Computed values

compound & symmetry & case & theory & result & experiment \\
\hline
tetragonal HfO₃Sr & I4/mcm & -0.75% [110] uniaxial strain & HSE06+BSE & binding energy of the lowest zero-momentum exciton 0.541 eV; n(589 nm) with excitonic effects 2.132 & - \\
ethylene glycol (C₂H₆O₂) & - & - & HSE06+BSE & binding energy of the lowest zero-momentum exciton 1.975 eV; lowest dipole-allowed exciton energy 6.063 eV; n(589 nm) with excitonic effects 1.605 & - \\
Ag₂KO₄P & I4̄2m & - & HSE06+BSE & binding energy of the lowest zero-momentum exciton 0.705 eV; n(589 nm) with excitonic effects 1.891 & - \\
n-decane (C₁₀H₂₂) & - & at 0.5 GPa & HSE06+BSE & binding energy of the lowest zero-momentum exciton 1.646 eV; lowest dipole-allowed exciton energy 7.003 eV; n(589 nm) with excitonic effects 1.713 & - \\
CsHTe & P2₁/m & - & HSE06+BSE & binding energy of the lowest zero-momentum exciton 1.273 eV & - \\
AlSiO3 & P-31m & - & G0W0+BSE & binding energy of the lowest zero-momentum exciton 1.176 eV; lowest dipole-allowed exciton energy 7.167 eV; n(589 nm) with excitonic effects 1.731 & - \\
HfO₂ & Pca2₁ & -1.5% [001] uniaxial strain & HSE06+BSE & binding energy of the lowest zero-momentum exciton 0.569 eV; lowest dipole-allowed exciton energy 5.810 eV; n(589 nm) with excitonic effects 2.247 & unstrained HfO2 (phase not stated): refractive index = 1.95 (infrared) \\
Cl₃Y & P6₃/m & - & HSE06+BSE & binding energy of the lowest zero-momentum exciton 0.584 eV; n(589 nm) with excitonic effects 2.135 & - \\